First-principles data

Formula  Symmetry  System  Theory  Remark  Result
amorphous In-Zn-O with In:Zn = 5:1  -  O atom (bonded to 2 In and 2 Zn; to 3 In and 1 Zn without the defect; 3.54 Å from the defect) at interstitial H (charge -1; as a hydroxyl; nearest metals In at 2.5 Å, In at 2.6 Å, In at 2.6 Å, In at 2.8 Å and In at 2.9 Å)  DFT-r2SCAN  such values missed their lab check; a learned potential made the glass; it may ionize in a larger cell; metals trap two of the electrons, and in HSE06 such forms are almost never as stable as charge +1; the sign means little, as η is near 1  ¹⁷O quadrupole coupling constant (C_Q) -3.16 MHz; η$_Q$ 0.96
bare zinc-blende ZnS(110)  -  etch step *SH + *SH → *S + H2S(g) (H2S forming from SH and a neighbouring SH; once the site has reacted with 2 HCl), 1.22 nm² cell  r2SCAN+rVV10  the path doesn't form the gaseous product; the saddle covers only a later part of the step  r(S-H) at the TS, bond formed 1.57 angstrom; S-H separation at the saddle point (bond broken in the reaction) 1.82 angstrom; S–Zn separation at the saddle point (shortest of 3 bonds broken in the reaction) 2.40 angstrom; length of the longest of 3 scissile S-Zn bonds in the transition-state geometry 3.74 angstrom; ν$_{imag}$ of the transition state (lower bound) 602 1/cm
Ge4SeS3  P-1  Hf on Ge's site, an ordered alloy, on the 2i site with 3 S neighbours at a mean 2.44 Å  G0W0@r2SCAN + r2SCAN+rVV10 relaxation energies  spin-orbit coupling matters here, and is left out; less sure for a partly filled d or f shell; not converged with the cell's size; not checked against measurements  (+2/+1) level relative to the valence band maximum 0.97 eV
gaseous SnH3(hmds)⁻  -  doublet, anion of: (bis(trimethylsilyl)amido)trihydridotin  ωB97X-D3(BJ)  -  stockholder (Hirshfeld) charge on Sn 0.12 e; minimum q$_{Hirshfeld}$ among terminal H ligands of the central Sn atom -0.19 e; Hirshfeld charge of the most positive terminal H attached to the central Sn -0.13 e; Hirshfeld fragment charge, hmds -0.66 e; Hirshfeld N$_α$ − N$_β$ for the Sn atom 0.55; lowest Hirshfeld spin on a single terminal H at the Sn centre 0.01
interfacial N dangling bond backed by three Ga, with F added, in Si$_3$N$_4$ on the polar faces of GaN  -  1.0 Å from the Si$_3$N$_4$/N-face GaN(000-1) interface (interface 2), on the GaN side  DFT-r2SCAN  one site in one model; the site was built around H, so may be tight; a lower structure may be missing; the passivant doesn't stay bonded at the defect; the defect moves or rebonds away from this site; its depth differs with its charge; not checked against measurements  F binding energy, interstitial reference 4.9 Å into the GaN (positive = bound), E$_F$ at the GaN midgap 2.62 eV; F trapping energy relative to the F interstitial 4.9 Å into GaN (positive = bound), E$_F$ = E$_C$ of GaN 2.62 eV
(111) superlattice composed of the perovskites SrTiO$_3$ and BaZrO$_3$  -  1 cation layers alternating with 1, no applied stress, I-4 space group  r2SCAN+rVV10  not checked against measurements; its symmetry isn't settled  average Ti–ligand bond length 1.969 angstrom; minimum bond length around Ti 1.968 angstrom; ECoN(Ti) 6; largest Ti displacement magnitude u$_{max}$ from ideal positions 0.00 angstrom; largest O displacement magnitude u$_{max}$ from ideal positions 0.19 angstrom
Cu$_2$Lu  Imma  -  r2SCAN+SOC  not checked against measurements  e-ph coupling constant 0.399; transport electron-phonon coupling constant λ$_{tr}$ along a 0.432; λ$_{tr}$ along the b axis 0.384; transport EPC constant λ$_{tr}$ (c axis) 0.411; logarithmic mean phonon energy, ω$_{log}$ 9.69 meV
a 3-atom Mn cluster on Ir(111)  -  lowest form found, unreacted with the surface  RPBE  the same calculation in r2SCAN+rVV10 missed its lab check  E$_b$/n relative to isolated adatoms (positive = attractive) 0.05 eV; energy required to detach a single atom from the cluster onto the bare surface as an isolated adatom 0.17 eV; per-atom atomisation energy of the adsorbed cluster into gas-phase atoms, leaving the clean slab 3.34 eV
CdSe  F-43m  cleavage on the (100) plane, cut between atomic planes 1.53 Å apart, with Se outermost on one side and Cd on the other  PBEsol on rescaled r2SCAN geometries  not checked against measurements; may be of another magnetic state  peak cohesive stress in unrelaxed cleavage, approximated by the stress at r2SCAN's peak-stress opening 15.5 GPa
polar orthorhombic (Pca21) ZrO2 with Ba on 3.12% of the cation sites and Ta on 6.25% of the cation sites  -  stress-free, one quasi-random Zr29Ta2BaO64 cell, lowest unconstrained path found for polarization reversal in 32 formula units  r2SCAN+rVV10  not checked against measurements  ferroelectric switching barrier 32.6 meV per formula unit
amorphous Ga-Zn oxide (Ga:Zn = 1:1)  -  O atom (bonded to 3 Ga; 3.90 Å from the defect) at interstitial H (charge +1; as a hydroxyl; nearest metals Ga at 2.4 Å, Zn at 2.4 Å, Ga at 2.7 Å, Ga at 2.7 Å and Zn at 2.9 Å)  DFT-r2SCAN  not checked against measurements; a learned potential made the glass; includes a lasting rearrangement of the glass; without the cell's charged background, about 0.2 eV higher per unit of positive charge; with the core hole its sign may differ  O 1s XPS binding energy shift (initial-state approximation) referenced to the mean of all O sites in the defect-free film 0.66 eV; defect-induced initial-state shift in the O 1s binding energy of the same atom 0.75 eV
amorphous In-Ga-O with In:Ga = 2:1  -  O atom (bonded to 2 In and 2 Ga; 2.58 Å from the defect) at an O vacancy (charge +2; the missing O was bonded to 2 In and 1 Ga; nearest metals Ga at 2.6 Å, In at 2.6 Å, In at 2.8 Å, In at 3.2 Å and In at 3.4 Å)  DFT-r2SCAN  not checked against measurements; a learned potential made the glass; includes a lasting rearrangement of the glass; without the cell's charged background, about 0.2 eV higher per unit of positive charge; with the core hole its sign may differ  O 1s XPS binding energy shift (initial-state approximation) referenced to the mean of all O sites in the defect-free film 0.79 eV; defect-induced initial-state shift in the O 1s binding energy of the same atom 0.27 eV
amorphous InGaZnO4  -  reaction Ga-O + CH3OH → Ga-OCH3 + H-O of one molecule with one Ga-O bond, at one 1.84 Å bond picked for a low product, with the attacked Ga bonded to 4 O, and the leaving O to 2 Ga and 1 Zn at angles of 111° and 123° to the bond  r2SCAN+rVV10  a learned potential made the glass; other bonds change too  ZPE(pre-reaction complex) − ZPE(free molecule) − ZPE(empty glass) 0.12 eV; ΔZPE of reaction (vs. free molecule + bare glass) 0.09 eV
gas-phase dissociative electron attachment e⁻ + V(NHMe)4 → V(NHMe)3⁻ + NHMe  -  -  ωB97M-V//ωB97X-D3(BJ)  not checked against measurements  thermochemical threshold E$_{th}$(0 K) 2.57 eV
HfZrO4  Pc  La on Zr's site next to Ti on Hf's site, an ordered alloy, in its lowest form at each charge  DFT-HSE06  not checked against measurements  ΔV$_{rel}$ (q = -2, E$_F$ = E$_V$) 13.2 Å3; V$_{rel}$ (q = -2, E$_F$ = CBM) 9.7 Å3
aluminum nitride (AlN)  -  (Mg$_{Al}$–Ti$_{Al}$) defect complex, charge -1, spin 1/2, about Cs symmetry, nucleus: Mg with 4 N at 2.01 to 2.07 Å, part of the defect, 3.0 Å from the atom with the most spin  r2SCAN on HSE06 geometries  the isotropic part lacks core polarization  ²⁵Mg isotropic hyperfine coupling constant 0.26 MHz; ²⁵Mg axial hyperfine parameter b (A∥ = a + 2b) -0.15 MHz
an extra S atom in amorphous TiSi  -  in one cell, at the most stable site, with nearby atoms Ti 2.36, Ti 2.39, Ti 2.41, Ti 2.43, Ti 2.50 Å away  DFT-r2SCAN  a most stable site has a host atom moved to another place, and a lower one may have been missed; a learned potential made the glass  S Bader charge -1.30 e; approximate volume change per added S atom 8.3 Å3; max. host atom displacement (Si moves most) 2.80 angstrom
a-HfO$_2$ on a-In$_2$O$_3$  -  O atom (bonded to 4 In at 2.08 to 2.21 Å; 2.0 Å from the defect's centre; 3.8 Å into the amorphous In2O3 from the interface) at an O vacancy (charge +2; 2.6 Å into the amorphous In2O3 from the interface) in a stack  DFT-HSE06  one small model of the interface; includes a wider rearrangement of the stack  ground-state intrinsic atomic orbital (IAO) charge on the oxygen atom -0.82 e
amorphous In-Zn-O with In:Zn = 1:2  -  O atom (bonded to 1 In and 3 Zn; 3.46 Å from the defect) at an O vacancy (charge 0; the missing O was bonded to 2 In and 2 Zn; nearest metals Zn at 1.5 Å, Zn at 1.6 Å, In at 2.3 Å, In at 2.6 Å and Zn at 2.9 Å)  DFT-r2SCAN  not checked against measurements; a learned potential made the glass; with the core hole its sign may differ  O 1s XPS binding energy shift (initial-state approximation) referenced to the mean of all O sites in the defect-free film 0.10 eV; defect-induced initial-state shift in the O 1s binding energy of the same atom -0.09 eV
rhombohedral LAO  -  Pd$_{Al}$  DD-RSH-CAM  a charge may not be stable  emission bandwidth at 300 K for hole capture by a center of charge -1 0.80 eV
amorphous In-Zn-O with In:Zn = 2:1  -  O atom (bonded to 4 In; 3.26 Å from the defect) at an O vacancy with one H 4.4 Å away (charge -1; as H on metal; the missing O was bonded to 2 In and 2 Zn; the metals nearest to the vacant site are In at 1.8 Å, In at 2.0 Å, Zn at 2.2 Å, Zn at 3.2 Å and In at 3.5 Å)  HSE06 on r2SCAN geometries  such values missed their lab check; a learned potential made the glass; the structure isn't a minimum in HSE06; it may ionize in a larger cell; metals trap two of the electrons, and in HSE06 such forms are almost never as stable as charge +1  ¹⁷O quadrupole coupling constant (C_Q) -2.40 MHz
amorphous Ga$_2$O$_3$ (a-Ga$_2$O$_3$)  -  Ga atom (bonded to 4 O; 3.84 Å from the defect) at an O vacancy with one H 2.5 Å away (charge -1; as H on metal; the missing O was bonded to 3 Ga; the metals nearest to the vacant site are Ga at 1.1 Å, Ga at 1.6 Å, Ga at 2.5 Å, Ga at 3.1 Å and Ga at 3.4 Å)  LAK on r2SCAN geometries  such values missed their lab check; a learned potential made the glass; metals trap two of the electrons  ⁷¹Ga C_Q -11.8 MHz
silicon (Si)  -  (Au$_{Si}$–Se$_{Si}$) defect complex, charge 0, spin 1/2, about Cs symmetry, nucleus: Si with 3 Si at 2.32 to 2.36 Å and 1 Au at 2.37 Å, 2.37 Å from the atom with the most spin, mean of 2 alike  r2SCAN on HSE06 geometries  sensitive to the k-mesh  N↑ − N↓ in the atom's Voronoi cell 0.182 electrons
gas-phase abstraction NbH3Cp2 + O → NbH2Cp2 + OH  -  -  ωB97X-D3(BJ)  -  r(Nb–H) of the reacting bond in the first reactant 1.74 angstrom; first-reactant Mayer bond order for the Nb–H bond that undergoes reaction 0.85; Hirshfeld partial charge on the Nb atom of the first reactant 0.41 e
the aqueous cleavage of the Si-H bond of SiH(SiH3)F-H (a cluster model of silicon) by water  -  3 further explicit waters, in pure water, associative path  LC-ωPBE-D3(BJ)/SMD//B3LYP-D4  this method missed its lab check; in ωB97M-V/SMD it lies below a neighboring minimum, so is no barrier from that side  Gibbs free energy of the first transition state (Si-O bond formation and 2 H transfers) relative to the separated reactants at 25 °C 60.3 kJ/mol
H/1H-MoS$_2$ (one H atom, pristine free-standing monolayer)  -  -  rev-vdW-DF2 on r2SCAN+rVV10 geometries  barely checked against measurements  E$_b$ (most stable site, vs. free atom, positive when bound) 0.78 eV; deepest-site energy with respect to half a H$_2$ molecule 1.64 eV
CHF$_3$ on Si$_{0.5}$Ge$_{0.5}$(100) with mixed Si–Ge dimers, OH on the Si end and H on the Ge end, on alternate sides of the row  -  0.82 intact molecules per nm²  r2SCAN+rVV10  one random arrangement of the alloy  net Bader charge of the adsorbate -0.03 e; ΔE$_{vac}$ on adsorption 0.08 eV
CH3OH adsorbed on Rh(211) precovered with 2.8 CH2CHCH2 per nm²  -  1.07 nm² cell  rev-vdW-DF2  -  d$_{min}$(O–Rh), adsorbate O to surface Rh 2.33 angstrom; d$_{max}$(C-H) within the adsorbate 1.11 angstrom; C-O bond length of the adsorbed species 1.44 angstrom; O-H bond length of the adsorbed species 0.99 angstrom
clean GaP(110)  -  reaction Zn (adatom) + Ga (top layer) → Zn (top layer) + Ga (adatom) (incorporation of an adatom), 1.25 nm² cell  r2SCAN+rVV10  charges from the smooth valence density  Bader charge of the Zn atom (as an adatom) 0.29 e; Bader charge of the Zn atom (in the top layer) 0.62 e
rocksalt MgO/CaO (111) superlattice  -  single R-3m domain at 0 K, 2 then 2 cation planes repeated, cell clamped at its stress-free dimensions, pseudocubic axes c ≥ b ≥ a  DFT-PBEsol  not checked against measurements; r2SCAN+rVV10 misses the rise in permittivity seen in real (Be,Mg)O films  directionally averaged static relative permittivity ε$_r$ 13.9; static permittivity ε$_⊥$ perpendicular to the layers 13.8; a-axis static dielectric constant 13.9; b-axis static k value 13.9; static relative permittivity along the c axis 13.9
regular Si-Si bond near the SiO$_2$/Si(001) interface (model 2)  -  1.9 Å into the Si from interface 1, total charge 0, reaction: Si-Si + HF → Si-F + H-Si  HISS  one path at one site in one model; an end point may not be fully relaxed; not checked against measurements  reverse activation energy 2.75 eV
dissociation of adsorbed SiH$_3$CH$_3$ into adsorbed CH$_3$ and SiH$_3$ on Si-terminated Mo$_3$Si(110) with 7.4 preadsorbed Br atoms per nm²  -  surface cell area 1.35 nm²  r2SCAN+rVV10//rev-vdW-DF2  the same calculation in rev-vdW-DF2 missed its lab check on clean surfaces' barriers  forward activation barrier from the adsorbed reactant 1.26 eV; transition-state level on the energy profile, with the gas-phase reactant as zero 1.02 eV